Calculated properties

* ScZrSi (#129), neutral antisite Zr on the Sc sublattice, calculated in a cell of 24 atoms: DFT-r2SCAN average outward displacement of the defect's nearest neighbors -0.028 Å, maximum displacement of a host atom from its unrelaxed position 0.030 Å
* InGa₂BAs₄ (112̄0) (#160), 5.9-Å-thick slab: DFT-PBEsol γ_surf 0.4 J/m2
* Li3NbO4 (Pmn21), neutral O interstitial, 32-atom cell, from the pure elements: r2SCAN+D3(BJ) energy of formation 1.2 eV
* LaPd₂GaGe (100) (#129), 4.3-Å-thick slab: DFT-r2SCAN workfunction 3.8 eV
* Sc₆Zr₃S₂O (#12): DFT-r2SCAN density of states N(E) averaged over approximately E_F ± 0.4 eV 0.883 states/eV per atom, Sc₂ZrO–Sc₂ZrS mixing energy (Cmmm endmembers as reference) 21.72 meV per atom
* Al₂C (#194): vdW-DF-C09 density of states N(E) averaged over approximately E_F ± 0.2 eV 0.062 states/eV per atom
* Cu2ZnSiSSe3 (Cm), (010) surface, 3.8 Å film: DFT-r2SCAN ionization energy 5.7 eV
* Hg₃STe₂ (#36): PET-OMat-S+D3(BJ) (machine-learned potential) (remark: without LO-TO splitting) highest-frequency Γ mode without LO–TO splitting 249 cm^-1
* Sn2TiO4 (P42/mbc), H substituting for O (next to 1 Sn and 2 Ti), 1 in 16: DFT-HSE06 calculated gap between the highest occupied and lowest unoccupied levels 1.339 eV, net magnetic moment of the simulation cell (spin only) 1 μ_B, largest atomic spin magnetic moment 0.372 μ_B
* KRbAl₂As₂O (#2): DFT-HSE06 Rb₂Al₂As₂O–K₂Al₂As₂O mixing energy (C2/m endmembers as reference) 2.211 meV per atom
* Ti₂Ge, (101̄0)-oriented film, approximately 12 Å thick: mBEEF workfunction 4.2 eV
* GeSiC (I-4m2): DFT-PBEsol density of states N(E) averaged over approximately E_F ± 0.4 eV 0.196 states/eV per atom
* Cd2SSe (P-4m2), P substituting for Se, 1 in 8: r2SCAN+D3(BJ) (remark: doubtful) net magnetic moment of the simulation cell (spin only) 0.333 μ_B, largest atomic spin magnetic moment 0.120 μ_B
* MgSc₃Ru₂ (110) (#123), 6.8-Å-thick slab: PET-MAD-S 1.6 (machine-learned potential) γ_surf 1.7 J/m2
* LiMgWPd₉ (#139): MACE-MPA-0 (machine-learned potential) Voigt–Reuss–Hill shear modulus 59.26 GPa, aggregate Young's modulus Y (VRH) 154.8 GPa, highest phonon frequency at q = 0 for the cell used in the calculation 313.6 cm^-1, Mg₂WPd₉–Li₂WPd₉ mixing energy (P4/mmm endmembers as reference) 0.293 meV per atom, Poisson's ratio from the Hill-averaged bulk and shear moduli 0.306, polycrystalline P-wave velocity 4.481 km/s
* Au₃AgCu₂ (101) (#123), 10.9-Å-thick slab: DFT-PBEsol workfunction 4.8 eV